First-principles data

We ran DFT-HSE06 on a Ga atom (bonded to 3 N at 1.87 to 1.89 Å; 2.3 Å from the defect's centre; 1.1 Å into the GaN from the interface at the Ga face (0001) of GaN) at an O vacancy (charge +2; 0.7 Å into the amorphous SiO2 from the interface at the Ga face (0001) of GaN) in a stack of SiO2 on polar-face GaN (remark: one small model of the interface) and found that its ground-state intrinsic atomic orbital (IAO) charge on the gallium atom is 0.94 e.
We ran DFT-HSE06 on a Ga atom (bonded to 1 H at 1.64 Å and 3 N at 1.94 to 1.97 Å; bonded to the added H; 0.9 Å into the GaN from the interface at the Ga face (0001) of GaN) at an O vacancy with added 2 H (charge 0; 0.7 Å into the amorphous Al2O3 from the interface at the Ga face (0001) of GaN) in a stack of Al2O3/GaN(0001) (remark: one small model of the interface; the glass has partly ordered) and found that its ground-state intrinsic atomic orbital (IAO) charge on the gallium atom is 0.76 e.
We ran DFT-HSE06 on a Ga atom (bonded to 3 N at 1.91 Å; 2.1 Å from the defect's centre; 5.8 Å into the Al0.25Ga0.75N from the interface at the metal face (0001) of Al0.25Ga0.75N) at an N vacancy (charge +2; spin moment 1 μB; 5.8 Å into the Al0.25Ga0.75N from the interface at the N face (000-1) of Al0.25Ga0.75N) in a stack of Si3N4 on polar-face Al0.25Ga0.75N (remark: one small model of the interface) and found that its ground-state intrinsic atomic orbital (IAO) charge on the gallium atom is 0.74 e.
When a Ga atom (bonded to 5 O at 1.85 to 2.14 Å; 3.0 Å from the defect's centre; 6.2 Å into the amorphous In3GaZn2O8 from the interface) at an O vacancy (charge +2; 6.8 Å into the amorphous In3GaZn2O8 from the interface) in a stack of all-amorphous Al2O3-on-In3GaZn2O8 stack is calculated with DFT-HSE06 (remark: one small model of the interface; includes a wider rearrangement of the stack; an unsure alignment), the ground-state intrinsic atomic orbital (IAO) charge on the gallium atom is 1.04 e.